{"formula": "interstitial O near the interface of amorphous Al2O3 on amorphous In3GaZn2O8", "case": "6.2 Å into the amorphous In3GaZn2O8 from interface 2, bonded to 1 In + 2 O at charge +2, bonded to 2 In + 1 Zn at charge -2", "xc": "TASK", "remark": "one site in one model; the glass itself may hold the carrier; the defect moves or rebonds away from this site; not converged with the cell's size; its depth differs with its charge; the same calculation in HSE06 missed its lab check", "thermodynamic charge-state transition energy (0/-2) measured from the valence band top of amorphous In₃GaZn₂O₈ [eV]": 0.61}
{"formula": "interstitial H near the interface of HfO2/SiO2 on Si(110)", "case": "1.8 Å into the amorphous SiO2 from interface 1, the upper (110) face of Si against SiO2, bonded to 1 O at charge +1, bonded to 1 Hf + 1 Si at charge -1", "xc": "DFT (r2SCAN)", "remark": "one site in one model; one charge is only metastable; the H stays a proton, with its electrons on the stack's own atoms; the same calculation in HSE06 missed its lab check", "trap energy E_T − E_V for the +1/0 transition, referenced to the Si valence band [eV]": 0.89}
{"formula": "amorphous mixed oxide of indium, gallium and zinc in the atomic proportions 3:2:1", "case": "10 non-hydroxyl O atoms (those within 4 Å of the defect) at interstitial H (charge -1; as a hydroxyl; nearest metals Ga at 2.4 Å, In at 2.8 Å, In at 3.0 Å, In at 3.2 Å and Ga at 3.2 Å)", "xc": "DFT (r2SCAN)", "remark": "not checked against measurements; a learned potential made the glass; it may ionize in a larger cell; metals trap two of the electrons, and in HSE06 such forms are almost never as stable as charge +1; includes a lasting rearrangement of the glass; without the cell's charged background, about 0.2 eV higher per unit of positive charge", "mean O 1s ΔBE (initial state, same atoms, defective minus defect-free) [eV]": -0.10}
{"formula": "zinc-blende GaAs", "sg": "F-43m", "case": "interstitial W, charge +1, spin 1/2, about C3v symmetry, nucleus: As with 4 Ga at 2.46 to 2.50 Å and 1 W at 2.89 Å, 2.89 Å from the atom with the most spin, mean of 3 alike", "xc": "hybrid DFT (HSE06)", "⁷⁵As nuclear quadrupole coupling constant [MHz]": 69.0, "η_Q": 0.71, "site spin magnetisation (Voronoi-cell integration) [electrons]": -0.002, "spin-up minus spin-down s occupation in the atom's PAW sphere [electrons]": -0.001, "spin-up minus spin-down p occupation in the atom's PAW sphere [electrons]": -0.008, "atomic d spin population ρ_d (PAW sphere) [electrons]": 0.001}
{"formula": "gallium phosphide", "case": "Mg-Mg pair (Mg_Ga–Mg_Ga), charge -1, spin 1/2, about C2v symmetry, nucleus: P with 3 Ga at 2.33 to 2.35 Å and 1 Mg at 2.48 Å, 3.89 Å from the atom with the most spin, mean of 2 alike", "xc": "PBEsol on HSE06 geometries", "remark": "probably depends on the cell's size", "site spin magnetisation (Voronoi-cell integration) [electrons]": 0.071}
{"formula": "wurtzite AlN", "sg": "P63mc", "case": "O on N's site next to Si on Al's site, charge +1, spin 1/2, about Cs symmetry, nucleus: Al with 4 N at 1.87 to 1.92 Å, 3.02 Å from the atom with the most spin, mean of 2 alike", "xc": "PBEsol on HSE06 geometries", "remark": "this charge is never the stable one", "aluminum-27 nuclear quadrupole coupling eQV_zz/h [MHz]": 4.17, "site spin magnetisation (Voronoi-cell integration) [electrons]": 0.014}
{"formula": "monoclinic zirconia", "case": "La-Hf pair (La_Zr–Hf_Zr), charge 0, spin 1/2, about C1 symmetry, nucleus: Zr with 7 O at 2.04 to 2.25 Å, 3.19 Å from the atom with the most spin", "xc": "PBEsol on HSE06 geometries", "remark": "a lower, rearranged state exists", "⁹¹Zr nuclear quadrupole coupling constant (NQCC) [MHz]": -21.5, "site spin magnetisation (Voronoi-cell integration) [electrons]": -0.003}
{"formula": "substitutional Ru on Si sites at the Σ11 (113)[11̄0] symmetric tilt grain boundary of fluorite-type NiSi₂", "case": "one solute atom per 0.72 nm²", "xc": "RPBE", "remark": "not checked against measurements; the cut leaves faces that lie above the crystal's plain ones", "free-surface minus interface segregation energy per solute atom (Rice-Wang, negative = embrittling), with the most stable site on either fracture surface [eV]": 0.68}
{"formula": "fcc Ir Σ3(111)[11̄0] symmetric tilt GB (coherent twin) with O solute", "case": "substituting for Ir, 5.21 solute atoms per nm²", "xc": "DFT (r2SCAN)", "shortest O–Ir interatomic distance [Å]": 2.00, "Bader charge on the oxygen solute [e]": -0.85, "dilation normal to the GB plane relative to the clean GB [Å]": -0.04}
{"formula": "bare bixbyite Y2O3(111)", "case": "surface Y atom (bonded to 5 O, and to O of the adsorbate; 0.8 Å below the adsorbate-free surface's top heavy atom) beside reacted hexafluoroacetylacetone (enol) (split into C5HF6O2 (on Y) and H (on O)), coverage 0.52 per nm²", "xc": "PBEsol ΔSCF on r²SCAN+rVV10 geometries", "remark": "its lab check passed, but had no case like this; other products may be lower; less sure for a transition metal in a compound", "ΔBE(Y 3d5/2) vs. the substrate peak [eV]": 0.44}
{"formula": "gallium nitride", "case": "Mn-In pair (Mn_Ga–In_Ga), charge -1, spin 5/2, about Cs symmetry, nucleus: In with 4 N at 2.08 to 2.11 Å, part of the defect, 3.21 Å from the atom with the most spin", "xc": "PBEsol on HSE06 geometries", "quadrupolar coupling constant C_Q of ¹¹⁵In [MHz]": -69.1, "site spin magnetisation (Voronoi-cell integration) [electrons]": 0.011}
{"formula": "amorphous Ga-Zn oxide (Ga:Zn = 1:2)", "case": "Zn atom (bonded to 4 O; 2.85 Å from the defect) at interstitial H (charge -1; as H on metal; nearest metals Zn at 1.6 Å, Zn at 1.7 Å, Ga at 2.5 Å, Zn at 2.9 Å and Zn at 2.9 Å)", "xc": "HSE06 on r²SCAN geometries", "remark": "such values missed their lab check; a learned potential made the glass; usually not the lowest form at this charge; includes a lasting rearrangement of the glass", "⁶⁷Zn quadrupole coupling C_Q (eQV_zz/h) [MHz]": 24.7}
{"formula": "amorphous mixed oxide of indium, gallium and zinc in the atomic proportions 2:1:2", "case": "hydroxyl's O at an O vacancy holding two H (charge +2)", "xc": "HSE06 on r²SCAN geometries", "remark": "such values missed their lab check; a learned potential made the glass; some sites aren't minima in HSE06; some sites include a lasting rearrangement of the glass", "7-site mean of the magnitude of C_Q = eQV_zz/h for O-17 [MHz]": 5.12, "minimum magnitude of the ¹⁷O quadrupolar coupling constant C_Q over 7 sites [MHz]": 3.47, "greatest magnitude of C_Q = e²qQ/h for ¹⁷O among 7 sites [MHz]": 6.57, "1σ scatter of absolute ¹⁷O C_Q values over 7 sites [MHz]": 1.11}
{"formula": "molybdenum monocarbide", "sg": "P6̄m2", "case": "Ni diffusion by exchange with a vacancy, on C's site, paired with a vacancy of C", "xc": "optB86b-vdW on r²SCAN geometries", "remark": "the same calculation in r2SCAN missed its lab check", "Q at fixed vacancy concentration [eV]": 1.59}
{"formula": "monoclinic HfO2", "sg": "P21/c", "case": "La on Hf's site, charge +2, spin 3/2, about C1 symmetry, nucleus: Hf with 7 O at 2.05 to 2.18 Å, 7.86 Å from the atom with the most spin", "xc": "r²SCAN on HSE06 geometries", "remark": "a lower, rearranged state exists", "site spin magnetisation (Voronoi-cell integration) [electrons]": -0.020}
{"formula": "hexagonal La2O3", "sg": "P-3m1", "case": "N on O's site next to Si on La's site, charge +3, at a 4-fold site of O, C1 symmetry, local vibrational mode: the 2nd highest of 5", "xc": "DFT (r2SCAN)", "KE(defect Si)/KE(mode)": 0.47, "fraction of the mode's kinetic energy on an O atom 1.63 Å from the defect's Si (larger fraction of 2 such atoms)": 0.26, "proportion of the vibrational mode's kinetic energy carried by an O neighbour 1.63 Å away from the Si of the defect (lesser share of 2 such neighbours)": 0.26, "angle between the c axis and the displacement of the defect Si atom [deg]": 88}
{"formula": "Zn₂SnO₄ (P₄₁₂₂) with 6.25% Sb substitution for Zn (1.5×10²¹ cm⁻³)", "case": "periodic array of neutral dopants, site beside 4 O, at the undoped r2SCAN lattice, site symmetry 2, no spin-orbit coupling", "xc": "HSE06 on r²SCAN geometries", "remark": "this method missed its lab check; the Fermi level is uncertain", "Fermi energy referenced to the VBM [eV]": 4.614, "blue shift of the absorption edge [eV]": 1.387}
{"formula": "Si(100)-(2×1), with one H on each dimer atom", "case": "etch step H2O2(g) → H2O (near the surface, with no covalent bond to it) + O (on the site's neighbour Si and a further Si), with the surface's Si-Si parted (the first reaction of H2O2 near the Si-Si back bond of (*Si)2(*SiH)SiH; biaxially strained by +2%), 1.23 nm² cell", "xc": "rev-vdW-DF2//r²SCAN+rVV10", "remark": "r2SCAN+rVV10 missed its lab check on barriers; another bond may react more easily", "E(TS) − E(adsorbed reactants) [eV]": 0.51, "saddle-point energy relative to the separated-reactant asymptote [eV]": 0.22, "reverse barrier height [eV]": 5.03, "overall activation energy (maximum energy increase from any state to any subsequent state) [eV]": 0.51}
{"formula": "gaseous SiBr(NMe2)3", "case": "name: bromotris(dimethylamino)silane", "xc": "G0W0@ωB97X-D3(BJ)//ωB97X-D3(BJ)", "binding energy of the occupied level numbered 7 from the HOMO, degenerate sets counted once [eV]": 13.9, "binding energy of the occupied level numbered 8 from the HOMO, degenerate sets counted once [eV]": 15.2, "binding energy of the occupied level numbered 9 from the HOMO, degenerate sets counted once [eV]": 15.5, "binding energy of the occupied level numbered 10 from the HOMO, degenerate sets counted once [eV]": 15.7, "binding energy of the occupied level numbered 11 from the HOMO, degenerate sets counted once [eV]": 16.4, "binding energy of the occupied level numbered 12 from the HOMO, degenerate sets counted once [eV]": 17.4}
{"formula": "amorphous mixed oxide of indium, gallium and zinc in the atomic proportions 3:1:1", "case": "O atom (of a hydroxyl; neighbours In at 2.21 Å (which has 6 O), In at 2.23 Å (6 O), In at 2.29 Å (6 O); H at 0.972 Å; 0.97 Å from the defect) at interstitial H (charge +1; as a hydroxyl; nearest metals In at 2.6 Å, In at 2.6 Å, In at 2.6 Å, Ga at 2.7 Å and In at 2.8 Å), 1 eV broadening, energy scale calibrated to ZnO's measured peak", "xc": "r²SCAN with half a core hole", "remark": "not checked against measurements; a learned potential made the glass; includes a lasting rearrangement of the glass", "σ_peak (O K-edge absorption, 1st of 2 peaks) [Mb]": 1.24, "O K-edge XAS peak cross-section (peak 2 of 2) [Mb]": 1.09}
{"formula": "Ti(N(CH3)2)2Cl2 adsorbed on Al-terminated γ-TiAl(110) precovered with 17.5 Al per nm²", "case": "1.37 nm² cell", "xc": "rev-vdW-DF2", "net Bader charge of the adsorbate [e]": -1.74, "change in surface work function after adsorption [eV]": -0.60, "highest-frequency harmonic mode of the adsorbate [cm-1]": 3028}
{"formula": "As_Ni defect at a site 1.7 Å under the (100) surface of ferromagnetically ordered Ni", "xc": "rev-vdW-DF2", "perpendicular height of arsenic measured from the outermost atoms of the clean surface [Å]": -1.65, "distance of As from the ideal lattice position [Å]": 0.04, "As–Ni NN distance [Å]": 2.45, "partial charge on As from Bader analysis [e]": 0.02, "magnetic moment change of the slab [μ_B]": -2.8, "maximum displacement of the host atoms [Å]": 0.05}
{"formula": "trimolybdenum silicide", "sg": "Pm3̄n", "case": "Os diffusion by exchange with a vacancy, on Mo's site, paired with a vacancy of Mo", "xc": "PBEsol on r²SCAN geometries", "remark": "the same calculation in r2SCAN missed its lab check; an upper bound", "Q at fixed vacancy concentration [eV]": 2.55}
{"formula": "pristine W(110)", "case": "C atom (in CH3; bonded to 3 H, and to 3 W of the surface) of the adsorbed product of the step NMe2* → NMe* + CH3* (earlier: NMe2 is adsorbed alone), coverage 0.88 per nm²", "xc": "PBEsol ΔSCF on r²SCAN+rVV10 geometries", "remark": "its lab check passed, but had no case like this; the product may have lower forms", "C 1s core-level binding energy relative to E_F (calibrated against one experimental peak) [eV]": 284.58}
{"formula": "hydrogenated a-SiCN containing 21 atom % H (Si₄₆N₃₂C₂₆H₂₈ supercell)", "case": "reaction Si-C + H2 → Si-H + H-C of one molecule with one Si-C bond, at one 1.9 Å bond picked for a low product, with the attacked Si bonded to 2 N and 2 C, and the leaving C to 3 Si at angles of 110° and 117° to the bond", "xc": "PBE0-D3(BJ) on r²SCAN+rVV10 geometries", "remark": "not checked against measurements; the glass is a bond-switching model; this glass's gap and easiest reactions may be those of defects", "encounter complex energy relative to the infinitely separated molecule and glass [eV]": 0.65}
{"formula": "amorphous mixed oxide of indium, gallium and zinc in the atomic proportions 1:4:1", "case": "Ga atom (neighbours O at 1.79, 1.83 and 1.83 Å; H at 1.76 Å; nearest metal Ga at 3.16 Å; 1.76 Å from the defect) at an O vacancy holding one H (charge +1; as H on metal; the missing O was bonded to 3 Ga; nearest metals Ga at 1.8 Å, Ga at 2.0 Å, Ga at 2.5 Å, Ga at 3.4 Å and In at 3.6 Å)", "xc": "LAK on r²SCAN geometries", "remark": "such values missed their lab check; a learned potential made the glass", "nuclear quadrupole coupling constant C_Q of ⁷¹Ga [MHz]": 22.7, "asymmetry parameter η of the electric field gradient tensor": 0.40}
{"formula": "reaction AlH3(N(CH3)3)* → AlH2(N(CH3)3)* + H* on Al/Rh-terminated RhAl(110) precovered with 11.9 F per nm²", "case": "1.01 nm² cell", "xc": "RPBE//rev-vdW-DF2", "remark": "the surface itself rearranges; the layer rearranges into a lower form than its reference; an adsorbed state may be short-lived; it may split as it lands; the layer has a lower arrangement that the search missed; the saddle has no imaginary mode on a rigid slab; counts from the reactant's rearranged layer; may include a further rebuilding of the surface; the saddle is mainly another motion than the bond's breaking", "activation barrier relative to the adsorbed reactant [eV]": 0.23}
{"formula": "protolytic cleavage of a ligand from IrCl₃ by (CH₃)₃CNH₂ yielding Ir((CH₃)₃CNH)Cl₂ and HCl in the gas phase", "xc": "ωB97M-V//ωB97X-D3(BJ)", "remark": "this method missed its lab check on activation energies; strong spin-orbit coupling is left out", "activation enthalpy at 298 K relative to the separated reactants on the triplet surface [kJ mol⁻¹]": -17.9}
{"formula": "(Zn, Hf) co-doped layered hexagonal AlN with 8.33% Zn and 8.33% Hf on the cation sites, layers held flat", "case": "clamped to the wurtzite phase's (0001) plane at +2% biaxial strain, one quasi-random Al40Zn4Hf4N48 cell", "xc": "DFT (r2SCAN)", "remark": "not checked against measurements", "lattice parameter a [Å]": 3.229, "cell parameter c [Å]": 4.429}
{"formula": "HfS2 (P-3m1) with N on 2.08% of the S sites (6.2×10²⁰ cm⁻³)", "case": "bulk layered crystal, periodic array of neutral dopants, at the undoped r2SCAN+rVV10 lattice, no spin-orbit coupling", "xc": "r²SCAN on r²SCAN+rVV10 geometries", "remark": "the same calculation in HSE06 missed its lab check", "hole conductivity effective mass [m0]": 0.900, "unscreened plasma frequency [eV]": 0.975}
{"formula": "zirconium nitride", "sg": "Fm3̄m", "case": "Y dopant on a Zr site, rich limits set by the pure elements or spontaneous vacancies, ignoring other compounds", "xc": "optB86b-vdW on r²SCAN geometries", "remark": "not checked against measurements", "solution energy of Y under Zr-rich conditions, relative to bulk Y [eV]": -0.27, "solution energy of Y under N-rich conditions, relative to bulk Y [eV]": -3.09}
{"formula": "all-amorphous HfO₂-on-In₂O₃ stack", "case": "added F atom (bonded to 2 In at 2.34 to 2.37 Å with an angle of 115°; 6.6 Å into the amorphous In2O3 from the interface) at an O vacancy with added 2 F (charge 0; 5.5 Å into the amorphous In2O3 from the interface) in a stack", "xc": "r²SCAN ΔSCF on HSE06 geometries", "remark": "atoms' shifts narrowly missed their lab check; one small model of the interface; includes a wider rearrangement of the stack", "F 1s photoelectron binding energy E_b (from the a-In₂O₃ valence-band top, scale anchored to one experimental line) [eV]": 682.86}